At the AM05 level, CaZn5Te6 (P-31m) (remark: doubtful: the cell and its end members may not have kept one structure) shows a mixing energy relative to CaTe and ZnTe in the P63/mmc structure of 40.91 meV per atom.
At the DFT (r2SCAN) level, Ca2 Te3 Zn1 (P6_322) (remark: doubtful: the cell and its end members may not have kept one structure) shows a mixing energy relative to CaTe and ZnTe in the P63/mmc structure of 84.07 meV per atom.